HISS predicts that an oxygen vacancy close to the interface between SiO₂ and the polar faces of 4H-SiC (model 3) (0.6 Å into the amorphous SiO2 from interface 2, the C face, (000-1), of 4H-SiC against SiO2, total charge 0, reaction: Si-C + H2 → Si-H + H-C) (remark: one path at one site in one model; may include a change elsewhere in the stack; not checked against measurements) has an ETS − EIS of 2.94 eV, a reverse reaction barrier of 2.61 eV and a reaction energy, ΔE of 0.33 eV.
r²SCAN+rVV10 gives a Ga dangling bond (backed by two As and one O) near the interface of Al2O3 on cation-terminated In0.5Ga0.5As(001) (0.5 Å into the In0.5Ga0.5As from interface 1, the upper cation-terminated (001) face of In0.5Ga0.5As against Al2O3, total charge 0, reaction: among the atoms of Ga-H + HCl, a step that breaks Cl-H and forms In-Cl, Al-O and H-H) (remark: one path at one site in one model; a more direct path may be much lower; the H2 is bound to the site; the start is hardly a minimum; not checked against measurements) an ETS − EIS of 0.02 eV.
HISS predicts that silicon dangling bond backed by one germanium, one oxygen and one silicon atom near the interface of HfO₂/SiO₂ on Si₀.₅Ge₀.₅(001) strained to the silicon lattice (0.4 Å into the Si0.5Ge0.5 from interface 4, the lower (001) face of Si0.5Ge0.5 against SiO2, total charge 0, reaction: among the atoms of Si• + HF, a step that breaks Hf-F and forms Si-F) (remark: one path at one site in one model; a more direct path may be much lower; the reactants have a lower arrangement; not checked against measurements) has an ETS − EIS of 1.77 eV.
HISS predicts that a Ge dangling bond bonded to two Si atoms and one Ge atom near the interface between SiO₂ and fully relaxed Si₀.₅Ge₀.₅(001) (1.4 Å into the Si0.5Ge0.5 from interface 1, total charge 0, reaction: Ge• + HF → Ge-F + H) (remark: one path at one site in one model; the released atom ends up bonded, not free; not checked against measurements) has an ETS − EIS of 1.99 eV, a reverse reaction barrier of 1.36 eV and a reaction energy, ΔE of 0.63 eV.
r2SCAN gives a Si₂Ge≡Si• defect at the SiO₂/Si₀.₇₅Ge₀.₂₅(110) interface, Si₀.₇₅Ge₀.₂₅ pseudomorphic to Si (0.8 Å into the Si0.75Ge0.25 from interface 2, total charge +1, reaction: Si-H + H in a bond of the channel → bare Si + H2) (remark: one path at one site in one model; the reactants have a lower arrangement; the same calculation in HSE06 missed its lab check) an ETS − EIS of 0.64 eV and a reaction energy, ΔE of 0.03 eV.
HSE06 predicts that vacant O site near the boundary between non-crystalline La₂O₃ and non-crystalline SiO₂ (5.9 Å into the amorphous SiO2 from interface 1, total charge 0, reaction: Si-Si + HF → Si-F + H-Si) (remark: one path at one site in one model; an end point may not be fully relaxed; not checked against measurements) has an ETS − EIS of 1.04 eV, a reverse reaction barrier of 2.70 eV and a reaction energy, ΔE of -1.66 eV.
RPBE gives a regular Ge–O bond in the interfacial region of GeO₂ on Ge(001) (1.4 Å into the amorphous GeO2 from interface 1, total charge 0, reaction: Ge-O + H2 → Ge-H + H-O) (remark: one path at one site in one model; may include a change elsewhere in the stack; not checked against measurements) an ETS − EIS of 1.58 eV, a reverse reaction barrier of 1.86 eV and a reaction energy, ΔE of -0.28 eV.
HISS gives an O vacancy near the interface of SiO2 on the polar faces of Al0.25Ga0.75N (3.0 Å into the amorphous SiO2 from interface 1, the metal face, (0001), of Al0.25Ga0.75N against SiO2, total charge 0, reaction: Si-Si + H2O → Si-OH + H-Si) (remark: one path at one site in one model; the molecule starts bonded to another atom; may include a change elsewhere in the stack; more than one step, with one saddle converged; not checked against measurements) an ETS − EIS of 3.71 eV.
RPBE gives oxygen vacancy (V_O) in the vicinity of the SiO₂/Si(110) interface (5.0 Å into the amorphous SiO2 from interface 1, total charge 0, reaction: Si-Si + a free H atom → Si• + H-Si, or a bridge of H) (remark: one path at one site in one model; not checked against measurements) an ETS − EIS of 0.64 eV, a reverse reaction barrier of 2.02 eV and a reaction energy, ΔE of -1.38 eV.
r2SCAN gives an O vacancy near the interface of HfO₂/SiO₂ on the Si(110) substrate (0.5 Å into the amorphous SiO2 from interface 1, the upper (110) face of Si against SiO2, total charge 0, reaction: Si-Si + H2O → Si-OH + H-Si) (remark: one path at one site in one model; more than one step, with one saddle converged; not checked against measurements) an ETS − EIS of 3.01 eV and a reverse reaction barrier of 3.67 eV.
HISS gives non-defect O atom near the interface of a-InGaZnO₄ with an a-HfO₂ overlayer (5.6 Å into the amorphous HfO2 from interface 2, total charge +1, reaction: O-H → H on another O, sought towards the channel's middle) (remark: one path at one site in one model; not checked against measurements) an ETS − EIS of 1.27 eV, a reverse reaction barrier of 1.68 eV and a reaction energy, ΔE of -0.41 eV.
HSE06 predicts that a regular silicon–oxygen bond near the interface of SiO₂ on GaN(11̄00) (1.3 Å into the amorphous SiO2 from interface 1, total charge 0, reaction: Si-O + HF → Si-F + H-O) (remark: one path at one site in one model; an end point may not be fully relaxed; not checked against measurements) has an ETS − EIS of 1.69 eV, a reverse reaction barrier of 0.73 eV and a reaction energy, ΔE of 0.96 eV.
HISS gives a Si dangling bond (backed by three Si) near the interface of HfO2 on Si(001) (0.6 Å into the Si from interface 1, the upper (001) face of Si against HfO2, total charge -1, reaction: Si-H → H in one of that atom's back bonds) (remark: one path at one site in one model; a carrier stays in the bands, so the reacting atoms have another charge; the same calculation in HSE06 missed its lab check) an ETS − EIS of 1.65 eV, a reverse reaction barrier of 0.15 eV and a reaction energy, ΔE of 1.50 eV.
r²SCAN+rVV10 gives an O vacancy near the interface of amorphous SiO₂ on monolayer MoS₂ (3.2 Å into the amorphous SiO2 from interface 1, total charge +1, reaction: Si-H-Si → Si-Si + H on a nearby anion) (remark: one path at one site in one model; not checked against measurements) an ETS − EIS of 2.21 eV.
HISS predicts that an N vacancy near the pseudomorphic Al₀.₅Ga₀.₅N/GaN(0001) interface (1.0 Å into the Al0.5Ga0.5N from interface 1, the Ga face, (0001), of GaN against Al0.5Ga0.5N, total charge +2, reaction: H in the N vacancy → the vacancy + H on a nearby anion) (remark: one path at one site in one model; not checked against measurements) has an ETS − EIS of 2.63 eV.
HISS predicts that vacant O site near the boundary between non-crystalline HfO₂ and non-crystalline In₃GaZn₂O₈ (2.0 Å into the amorphous In3GaZn2O8 from interface 2, total charge 0, reaction: the O vacancy + H2 → 2 H on its cations) (remark: one path at one site in one model; only one step of a longer route, starting from an intermediate; not checked against measurements) has an ETS − EIS of 0.57 eV, a reverse reaction barrier of 0.95 eV and a reaction energy, ΔE of -0.38 eV.
HISS predicts that a regular As-As bond near the Al₂O₃/As-terminated GaAs(001) interface (1.0 Å into the GaAs from interface 1, the upper As-terminated (001) face of GaAs against Al2O3, total charge +1, reaction: among the atoms of As-H-As, a step that breaks As-As and As-H and forms As-As and As-H) (remark: one path at one site in one model; a more direct path may be much lower; a lower spin state wasn't relaxed; not checked against measurements) has an ETS − EIS of 1.12 eV and a reverse reaction barrier of 1.42 eV.
r²SCAN+rVV10 predicts that an O vacancy near the interface of amorphous HfO2 on amorphous SiO2 (model 2) (5.4 Å into the amorphous HfO2 from interface 1, total charge 0, reaction: among the atoms of the O vacancy + H2, a step that breaks Hf-H, Hf-H, Hf-H and Hf-O and forms Hf-H, Hf-H, Hf-O, Hf-H and Hf-O) (remark: one path at one site in one model; a more direct path may be much lower; not checked against measurements) has an ETS − EIS of 1.17 eV and a reverse reaction barrier of 1.21 eV.
r²SCAN+rVV10 gives regular lanthanum-oxygen bond near the interface of amorphous La₂O₃ on amorphous HfO₂ (0.9 Å into the amorphous HfO2 from interface 1, total charge 0, reaction: La-O + H2 → La-H + H-O) (remark: one path at one site in one model; the H2 is bound to the site; not checked against measurements) an ETS − EIS of 0.45 eV, a reverse reaction barrier of 0.29 eV and a reaction energy, ΔE of 0.16 eV.
HISS predicts that an O-Hf2 dangling bond near the amorphous-HfO₂/monolayer-WS₂ heterointerface (1.5 Å into the amorphous HfO2 from interface 2, total charge 0, reaction: O-H → bare O + H on a nearby anion) (remark: one path at one site in one model; not checked against measurements) has an ETS − EIS of 0.58 eV, a reverse reaction barrier of 0.22 eV and a reaction energy, ΔE of 0.36 eV.
r²SCAN+rVV10 gives a Si dangling bond (backed by two O and one Ge) near the interface of SiO2 on Ge(001) (1.1 Å into the amorphous SiO2 from interface 2, total charge 0, reaction: Si• + H2 → Si-H + H) (remark: one path at one site in one model; the bonds that change differ from those named; the released atom ends up bonded, not free; an end point may not be fully relaxed; the path dips below its start; the same calculation in HSE06 missed its lab check) an ETS − EIS of 1.64 eV and a reaction energy, ΔE of 0.25 eV.
r²SCAN+rVV10 predicts that an O-Hf2 dangling bond near the amorphous-HfO₂/monolayer-WSe₂ heterointerface (1.2 Å into the amorphous HfO2 from interface 2, total charge 0, reaction: O-H + H′2 → O-H′ + HH′) (remark: one path at one site in one model; an end point may not be fully relaxed; more than one step, with one saddle converged; not checked against measurements) has an ETS − EIS of 1.04 eV and a reverse reaction barrier of 1.04 eV.
HSE06+D3(BJ) gives an ordinary O atom close to the interface between amorphous Al₂O₃ and the underlying SnO(001) (2.6 Å into the amorphous Al2O3 from interface 2, total charge +1, reaction: O-H → H on another O, sought towards the channel's middle) (remark: one path at one site in one model; not checked against measurements) an ETS − EIS of 0.04 eV, a reverse reaction barrier of 1.20 eV and a reaction energy, ΔE of -1.16 eV.
HSE06 predicts that a Ge dangling bond (backed by two Ge and one O) near the interface of HfO2 on Ge(001) (0.4 Å into the Ge from interface 2, the lower (001) face of Ge against HfO2, total charge 0, reaction: Ge• + H2O → Ge-OH + H) (remark: one path at one site in one model; the start was held apart, and is no minimum; the released atom ends up bonded, not free; may include a change elsewhere in the stack; more than one step, with one saddle converged; the path dips below its start; not checked against measurements) has an ETS − EIS of 0.79 eV.
HISS predicts that an N vacancy near the interface of Si3N4 on the polar faces of Al0.25Ga0.75N (1.4 Å into the amorphous Si3N4 from interface 2, the N face, (000-1), of Al0.25Ga0.75N against Si3N4, total charge +1, reaction: the N vacancy + H2 → 2 H on its cations) (remark: one path at one site in one model; the bonds that change differ from those named; the reactants have a lower arrangement; not checked against measurements) has an ETS − EIS of 0.81 eV and a reaction energy, ΔE of -0.58 eV.
HSE06 gives nitrogen vacancy near the Al₂O₃/Al₀.₂₅Ga₀.₇₅N(0001) interface (4.0 Å into the Al0.25Ga0.75N from interface 1, the Ga face, (0001), of Al0.25Ga0.75N against Al2O3, total charge +1, reaction: the N vacancy + H2 → 2 H on its cations) (remark: one path at one site in one model; the H2 is bound to the site; the start is hardly a minimum; not checked against measurements) an ETS − EIS of 0.00 eV and a reaction energy, ΔE of -1.82 eV.
HSE06 predicts that an N dangling bond (backed by two Si) near the interface of Si3N4 on GaN(1-100) (3.1 Å into the amorphous Si3N4 from interface 1, total charge 0, reaction: N• + H2 → N-H + H) (remark: one path at one site in one model; not checked against measurements) has an ETS − EIS of 0.29 eV, a reverse reaction barrier of 0.93 eV and a reaction energy, ΔE of -0.63 eV.